CoP2O6 (space group P-31m) | PBEsol+DMFT (remark: not the ground state) | largest lasting moment of a d shell in the paramagnet: 2.892 μB | largest instantaneous moment of a d shell: 2.912 μB
BaTiP2S8 (space group P-3, no. 147) | PBEsol+DMFT | largest lasting moment of a d shell in the paramagnet: 0.000 μB | largest instantaneous moment of a d shell: 1.441 μB
TaCoIr2 (space group I-4m2, no. 119) | PBEsol+DMFT | largest lasting moment of a d shell in the paramagnet: 0.246 μB | largest instantaneous moment of a d shell: 1.502 μB | mass enhancement of the quasiparticles: 1.204
Cu2NiSnO4 (space group P2/m, no. 10) | PBEsol+DMFT | largest lasting moment of a d shell in the paramagnet: 1.885 μB | largest instantaneous moment of a d shell: 1.918 μB
LaNi4Ag (space group F-43m) | PBEsol+DMFT | largest lasting moment of a d shell in the paramagnet: 0.196 μB | largest instantaneous moment of a d shell: 1.018 μB | mass enhancement of the quasiparticles: 1.817
Mg2Rh (space group I4/mcm, no. 140) | PBEsol+DMFT | largest lasting moment of a d shell in the paramagnet: 0.005 μB | largest instantaneous moment of a d shell: 0.887 μB | mass enhancement of the quasiparticles: 1.040
Mn4Pt4BiSb3 (space group P-43m, no. 215) | PBEsol+DMFT | largest lasting moment of a d shell in the paramagnet: 3.934 μB | largest instantaneous moment of a d shell: 4.030 μB
TiWCN (space group Amm2, no. 38) | PBEsol+DMFT | largest lasting moment of a d shell in the paramagnet: 0.219 μB | largest instantaneous moment of a d shell: 1.513 μB | mass enhancement of the quasiparticles: 1.174